Simulation summary

Formula	Space group	Case	measured	Method	Remark	Ionization potential [eV]
trigonal H₂NiO₂	No. 164	two-dimensional structure, 2 layers	-	r²SCAN+rVV10	-	2.9
PbSnSSe	R3m	(11-20) surface, 8.5 Å film	-	hybrid DFT (HSE06)	-	4.9
akimotoite (MgSiO₃)	-	(0001) face, 4.6 Å film	-	HSE06@PBE	-	5.9
monoclinic ordered Hf₀.₅Zr₀.₅Se₂	No. 13	two-dimensional structure, 2 layers	-	rev-vdW-DF2	-	5.7
triclinic Mo₃Se₂S₄	No. 1	two-dimensional structure, 1 layer	-	PBE+D3(BJ)	-	5.6
monoclinic Y₂Hf₂O₇(010) surface	No. 12	9.4 Å film	-	HSE03	-	6.6
rutile-type CaBr₂(001) surface	No. 136	8.8 Å film	-	DFT (r2SCAN)	-	6.9
GeSiN2O	Cc	(010) surface, 5.6 Å film	-	PBE+D3(BJ)	-	6.4
LiAg3Cl4	C2/m	(100) surface, 6.4 Å film	-	MS2	-	6.0
orthorhombic PbSiO₄(100) surface	No. 31	6.0 Å film	-	HSE06@PBE	-	8.8
wurtzite MgSe(112̄0) surface	No. 186	4.2 Å film	-	PBE+D3(BJ)	-	6.4
TiSiC2	P63mc	(11-20) surface, 8.1 Å film	-	hybrid DFT (HSE06)	-	4.7
alpha-cristobalite SiO2	P41212	(100) surface, 5.0 Å film	SiO2 (amorphous): ionisation energy 9.4 eV	HSE06@PBE	-	9.9
trigonal Ga₃Al₃As₂PSb₃(101̄0) surface	No. 157	18.8 Å film	-	DFT (PBE)	-	4.5
PbBrI	P3m1	sheet, 4 layers	-	WC	doubtful	6.6
LiSbSe₂	-	two-dimensional structure, under +1% of biaxial strain in its plane	-	vdW-DF-C09	-	4.8